With r2SCAN meta-GGA, we obtain for Ti2CoPt2CuAl2 (space group P-4m2) an electronic density of states at the Fermi level N(E_F) of 0.23 per eV per atom.
With r2SCAN meta-GGA, we obtain for La2YRhPd2Sn3 (space group Amm2) an electronic density of states at the Fermi level N(E_F) of 0.36 per eV per atom.
With r2SCAN meta-GGA, we obtain for NbCoAl5 (space group P4/mmm) an electronic density of states at the Fermi level N(E_F) of 0.43 per eV per atom.
Calculations on Mn3ZnGa2 (space group P4/mmm) with r2SCAN meta-GGA yield an electronic density of states at the Fermi level N(E_F) of 0.47 per eV per atom.
Calculations on NiPd4Cu5 (space group P4/mmm) with r2SCAN meta-GGA yield an electronic density of states at the Fermi level N(E_F) of 0.55 per eV per atom.
Calculations on BaPd2As2 (space group P21/m) with r2SCAN meta-GGA yield an electronic density of states at the Fermi level N(E_F) of 0.54 per eV per atom.
With r2SCAN meta-GGA, we obtain for CaFe6Al6 (space group Immm) an electronic density of states at the Fermi level N(E_F) of 0.45 per eV per atom.
Calculations on CrFe2Pt9 (space group P4/mmm) with r2SCAN meta-GGA yield an electronic density of states at the Fermi level N(E_F) of 0.94 per eV per atom.
With r2SCAN meta-GGA, we obtain for TmCd3 (space group Cmcm) an electronic density of states at the Fermi level N(E_F) of 0.40 per eV per atom.
Calculations on CaMg2Ni2 (space group I4/mmm) with r2SCAN meta-GGA yield an electronic density of states at the Fermi level N(E_F) of 0.46 per eV per atom.
With r2SCAN meta-GGA, we obtain for Sr2NiAs2 (space group C2/m) an electronic density of states at the Fermi level N(E_F) of 0.50 per eV per atom.
With r2SCAN+rVV10, we obtain for MnTeI (space group Pmmn) an electronic density of states at the Fermi level N(E_F) of 0.50 per eV per atom.